the reaction CHCHCHCCHCH* → CHCHCHC* + C2H2* on Ru(10-11)
functional: rev-vdW-DF2
remark: not checked against measurements
Δ_rE for separately adsorbed species: -0.59 eV

reaction Ir(MeCp)(chd)* + H* → Ir(chd)* + MeCpH* on Ir(211), MeCpH: 1-methylcyclopentadiene, chd: 1,3-cyclohexadiene
functional: rev-vdW-DF2
remark: this method puts whole depositions too far uphill
Δ_rE for separately adsorbed species: -1.07 eV

conversion of the ring species cyclo[CH(CH3)CH2CH2CH2CH2]* to cyclo[C(CH3)CH2CH2CH2CH2]* with release of H* onto Al/Sc-terminated Al3Sc(111)
functional: r²SCAN+rVV10//rev-vdW-DF2
remark: not checked against measurements
Δ_rE for separately adsorbed species: 0.37 eV

amorphous SiO2 with 4.1 OH per nm², reaction O-[C4H12NSi]* + Ti(NMe2)4 → O-Ti(NMe2)3* + [C4H12NSi]NMe2 (Ti(NMe2)4 = tetrakis(dimethylamido)titanium) at a full inhibitor layer of bis(dimethylamino)dimethylsilane (bound by SiMe2(NMe2)2 + H* → SiC4H12N* + C2H7N; 2.1 per nm²), 1.45 nm² cell
functional: optB88-vdW//r²SCAN+rVV10
remark: not checked against measurements; one patch of a glass that a learned potential made; the slab has a lower form
final-state energy with products adsorbed, relative to reactants at infinite separation: 0.30 eV
reaction energy from the separated reactants to the separated products: -0.26 eV